Computed values

Task: estimate the PET-OMAD-S (machine-learned potential) result for a freestanding sheet of WMoS4 (tungsten molybdenum sulfide) (in-plane εxx = εyy = +1.5%).
Answer: energy relative to the unstrained cell 6.869 meV/atom and mean in-plane stress, positive in tension 2.494 N/m

Task: estimate the PBE result for monoclinic Ga3AlO6 (gallium aluminum oxide) [Cm] (-3.6% strain along the [010] axis, no transverse cell relaxation).
Answer: energy relative to the unstrained cell 15.77 meV/atom and uniaxial stress, positive in tension -13.20 GPa

Q: What does MEAM (force field) give for orthorhombic FeCoNi intermetallic [Imm2] (+3% strain along the [010] axis, no transverse cell relaxation)?
A: The energy relative to the unstrained cell is 7.885 meV/atom and the uniaxial stress, positive in tension is 7.231 GPa.

Task: estimate the PBE+D3(BJ) result for HfSnS2Se2 [P2/m] (+3% biaxial strain in the (100) plane, other dimensions held).
Answer: energy relative to the unstrained cell 16.49 meV/atom and mean in-plane stress, positive in tension 3.602 GPa

Task: estimate the PET-OMat-S (machine-learned potential) result for rhombohedral Hf2Ti2CrC5 (hafnium titanium chromium carbide) [R-3m] ((0001) in-plane biaxial strain of -1%).
Answer: energy relative to the unstrained cell 3.298 meV/atom and mean in-plane stress, positive in tension -4.902 GPa

Q: What does MACE-MPA-0 (machine-learned potential) give for Nb2CAs MAX phase ((0001) in-plane biaxial strain of +0.75%)?
A: The energy relative to the unstrained cell is 1.357 meV/atom and the mean in-plane stress, positive in tension is 1.968 GPa.

Q: What does PBEsol give for rhombohedral NaLiNb2O6 (sodium lithium niobium oxide) [R3] ((11-20) in-plane biaxial strain of +1%)?
A: The energy relative to the unstrained cell is 1.311 meV/atom and the mean in-plane stress, positive in tension is 2.012 GPa.

Q: What does PBEsol give for rhombohedral GaAlPAs [R3m] ((11-20) in-plane biaxial strain of +1%)?
A: The energy relative to the unstrained cell is 2.116 meV/atom and the mean in-plane stress, positive in tension is 1.626 GPa.

Task: estimate the MACE-MPA-0 (machine-learned potential) result for tetragonal Hg2SeTe [P-4m2] (-1.5% uniaxial strain parallel to [001]).
Answer: energy relative to the unstrained cell 0.469 meV/atom and uniaxial stress, positive in tension -0.286 GPa

Task: estimate the PBEsol result for a freestanding sheet of AlTaSe2Te2 (uniaxial Δa/a0 = +3% at fixed transverse dimensions, with a the shortest lattice vector) (remark: doubtful).
Answer: energy relative to the unstrained cell 3.615 meV/atom

Q: What does MACE-MPA-0 (machine-learned potential) give for W4GeSi7 [Pm] (+1.6% biaxial strain in the (001) plane, other dimensions held)?
A: The energy relative to the unstrained cell is 15.01 meV/atom and the mean in-plane stress, positive in tension is 10.44 GPa.

Task: estimate the rigid-ion Morse (force field) result for orthorhombic Ba4CaZr5O15 (barium calcium zirconium oxide) [Cmmm] (+2% strain along the [001] axis, no transverse cell relaxation).
Answer: energy relative to the unstrained cell 6.404 meV/atom and uniaxial stress, positive in tension 6.742 GPa

Q: What does PBEsol give for tetragonal Sr2HfSnO6 (strontium hafnium tin oxide) [I4/m] ((001) in-plane biaxial strain of -3%)?
A: The energy relative to the unstrained cell is 24.25 meV/atom and the mean in-plane stress, positive in tension is -9.839 GPa.

Q: What does MEAM (force field) give for Mn2Fe2CoNi3 [P4mm] (+3% biaxial strain in the (001) plane)?
A: The energy relative to the unstrained cell is 13.90 meV/atom and the mean in-plane stress, positive in tension is 5.778 GPa.

Q: What does rigid-ion Morse (force field) give for trigonal Cu2ZnSnO4 (copper zinc tin oxide) [P-3m1] ((0001) in-plane biaxial strain of -0.5%)?
A: The energy relative to the unstrained cell is 0.470 meV/atom and the mean in-plane stress, positive in tension is -1.154 GPa.

Task: estimate the r2SCAN result for monoclinic Ga6P2As3Sb [Cm] ([100]–[010] shear strain: +4.5%).
Answer: energy relative to the unstrained cell 5.850 meV/atom and shear stress 1.811 GPa

Q: What does PET-OMAD-S (machine-learned potential) give for monoclinic PdNiGe2 (palladium nickel germanide) [P21/m] ((010) in-plane biaxial strain of +3%)?
A: The energy relative to the unstrained cell is 7.097 meV/atom and the mean in-plane stress, positive in tension is 2.643 GPa.

Task: estimate the rigid-ion Morse (force field) result for MnAl2O4 spinel [Fd-3m] ((001) in-plane biaxial strain of -0.8%).
Answer: energy relative to the unstrained cell 0.613 meV/atom and mean in-plane stress, positive in tension -1.293 GPa

Q: What does PBE give for orthorhombic Pt4PbBi2Sb (platinum lead bismuth antimonide) [Pmm2] ((001) in-plane biaxial strain of +3%) (remark: doubtful)?
A: The energy relative to the unstrained cell is 17.04 meV/atom.

Task: estimate the Stillinger-Weber (force field) result for tetragonal CdZnS2 (cadmium zinc sulfide) [P-4m2] (-4.5% uniaxial strain parallel to [100]).
Answer: energy relative to the unstrained cell 14.14 meV/atom and uniaxial stress, positive in tension -4.136 GPa

Q: What does PET-OMat-S+D3(BJ) (machine-learned potential) give for monoclinic Cs3Bi7Se12 (cesium bismuth selenide) [Cm] (+2% uniaxial strain parallel to [100])?
A: The energy relative to the unstrained cell is 1.236 meV/atom and the uniaxial stress, positive in tension is 0.590 GPa.

Q: What does PBEsol give for cubic SnSe2O6 [Pa-3] (-1.5% uniaxial strain parallel to [001])?
A: The energy relative to the unstrained cell is 0.305 meV/atom and the uniaxial stress, positive in tension is -0.347 GPa.

Q: What does PBEsol give for Fe2PtNi2 [Cm] (+3% biaxial strain in the (001) plane, other dimensions held) (remark: doubtful)?
A: The energy relative to the unstrained cell is 30.55 meV/atom.

Q: What does PET-MAD-S 1.6+D3(BJ) (machine-learned potential) give for cubic Ba2ZnWO6 (barium zinc tungsten oxide) [Fm-3m] (+1.2% uniaxial strain parallel to [110])?
A: The energy relative to the unstrained cell is 1.007 meV/atom and the uniaxial stress, positive in tension is 2.012 GPa.